Calculated properties

compound & space group & case & theory & remark & result \\
\hline
intermetallic Ru$_{2}$ZrSn & No. 225 & gap: HSE06, wavelength: 365, period: 100, width: 30, height: 150 & an index that was given by hand & with an index that was given by hand & transmittance of the wire-grid polariser at a wavelength of 365 nm 58 %; film refractive index at 365 nm 4.02; Im(ñ) of the film at 365 nm 2.49 \\
half-Heusler NiZrGe & No. 216 & temperature: 300, grain: 20 & r²SCAN+rVV10 & - & lattice thermal conductivity along the most conductive direction at 300 K (BTE, r2SCAN) 21.38 W/m-K; lattice contribution to the thermal conductivity at 300 K (directional average, single isotope per element, r2SCAN + BTE) 25.43 W/m-K; τ$_{4ph}$⁻¹/τ$_{tot}$⁻¹ for heat-carrying modes (r2SCAN-BTE, T = 300 K) 5.2 %; phonon MFP at 50% of cumulative κ$_{L}$ at 300 K from the Boltzmann transport equation with r2SCAN 46.7 nm; lattice thermal conductivity along the a axis at 300 K from the Boltzmann transport equation with r2SCAN 21.38 W/m-K; lattice thermal cond. κ$_{latt}$ ∥ b (T = 300 K, r2SCAN, Boltzmann eq.) 21.38 W/m-K \\
magnesium rhodium germanide MgRhGe & No. 129 & - & DFT (r2SCAN) & - & 300 K resistivity of 8-nm-wide square nanowires calculated with the r²SCAN functional 40.1 micro-ohm cm \\
HgBe5I12 & I222 & - & DFT (r2SCAN) & - & ΔH$_{f}$ -0.60 eV atom⁻¹ \\